First-principles data

## Co8MoTaTi2 (Pmm2), Ti-site Zr (next to 12 Co, 2 Ta and 2 Ti), substitution level 1/4
v2-sregTM results
electronic density of states near the Fermi level (within about 0.4 eV): 1.388 states/eV per atom
near-EF spin polarization: -18.19 %
highest spin moment of any atom: 0.608 Bohr magnetons

## C5Si2Ti2W (R3m), C-site N (site 3 of 5), substitution level 1/20
HSE06 results
remark: doubtful: the cells may differ in a second way, such as a distortion that only some of them made, so their differences needn't come from the stated change
electronic density of states near the Fermi level (within about 0.4 eV): 0.196 states/eV per atom

## AlPt4Sr2Zn3 (P-4m2), neutral antisite Zn on the Pt sublattice (site 1 of 3), cell size N_atoms = 40
WC results
electronic density of states near the Fermi level (within about 0.4 eV): 0.385 states/eV per atom

## IrRe3Ta4 (Pmmm)
r²SCAN results
electronic density of states near the Fermi level (within about 0.4 eV): 0.575 states/eV per atom
arithmetic mean of the Voigt and Reuss shear moduli: 133.4 GPa
VRH Young's modulus: 347.8 GPa
Hill-averaged Poisson ratio: 0.304
longitudinal wave speed cL in a polycrystal: 5.000 km s⁻¹
S-wave velocity of the polycrystalline material: 2.654 km s⁻¹